cubic Laves phase MgCu$_2$; SCAN; density of states within about 0.4 eV of the Fermi level: 0.373 states/eV per atom
W$_3$SiC$_4$ [P$\bar{4}$3m, No. 215]; DFT (PBEsol); density of states within about 0.4 eV of the Fermi level: 0.495 states/eV per atom; shear modulus (Hill average): 71.00 GPa; Young's modulus (Hill average): 195.1 GPa; highest zone-centre vibration of the computed cell: 747.3 cm⁻¹; energy of mixing from SiC and WC in the F-43m structure: 153.3 meV/atom; Poisson's ratio (Hill average): 0.374
AlB2-type YB$_2$ [P6/mmm, No. 191], neutral Y vacancy (VY), 24 atoms per supercell; DFT (r2SCAN); density of states within about 0.4 eV of the Fermi level: 0.250 states/eV per atom
HfZrTi2Si8 [Cm], Sb substituting for Si (site 5 of 6), 1 in 16; DFT (PBE); density of states within about 0.4 eV of the Fermi level: 0.349 states/eV per atom
TiW2NbSi4 [Pmm2], neutral W vacancy (next to 6 Si, 4 Ti and 2 W), 32-atom cell; DFT (PBEsol); density of states within about 0.4 eV of the Fermi level: 0.521 states/eV per atom
LaAg$_2$ [Fd$\bar{3}$m, No. 227], neutral native Ag interstitial (Ag$_\text{i}$), 24 atoms per supercell; DFT (PBE); density of states within about 0.4 eV of the Fermi level: 0.735 states/eV per atom
AlB2-type VB$_2$, P at the B position (P$_\text{B}$), 1/16 substitution; DFT (PBEsol); density of states within about 0.4 eV of the Fermi level: 0.448 states/eV per atom
GaAl$_5$As$_6$ [C2/m, No. 12]; DFT (LDA); density of states within about 0.4 eV of the Fermi level: 0.285 states/eV per atom
ordered HfS$_{0.5}$SeTe$_{0.5}$, nanosheet; r2SCAN+rVV10; density of states within about 0.4 eV of the Fermi level: 0.078 states/eV per atom
ordered W$_{0.5}$Mo$_{0.5}$Te$_2$ [Pm, No. 6]; DFT (PBE); density of states within about 0.4 eV of the Fermi level: 0.333 states/eV per atom
TiS2, sheet; DFT (LDA); density of states within about 0.4 eV of the Fermi level: 0.191 states/eV per atom
Fe3Co2Ni [P4/mmm], Pt substituting for Fe (next to 4 Co, 6 Fe and 4 Ni), 16.7% Pt; DFT (PBEsol); density of states within about 0.4 eV of the Fermi level: 0.947 states/eV per atom; spin polarisation near the Fermi level: -54.58 %; net spin moment of the cell: 21.8 μB; largest spin moment on one atom: 2.905 μB